According to HSE, HgRuZr2 (space group P4/mmm) has an E_f of -0.50 eV/atom.

According to GGA-PBEsol, CSi11 (space group Pmm2) has an E_f of 0.10 eV/atom.

At the GGA-PBEsol level, ordered Al0.5Ga0.5PO4 (space group C2) shows an E_f of -2.43 eV/atom.

At the GGA-PBEsol level, BiPtTe (space group Pmn21) shows an E_f of -0.33 eV/atom.

At the r2SCAN-L level, GaLiSTe (space group I212121) shows an E_f of -0.91 eV/atom.

According to r²SCAN, scandium aluminate (space group P21/m) has an E_f of -3.60 eV/atom.

At the HSE level, HfN2Ta (space group I41/amd) shows an E_f of -1.33 eV/atom.

According to BEEF-vdW, InLaScSn (space group F-43m) has an E_f of -0.46 eV/atom.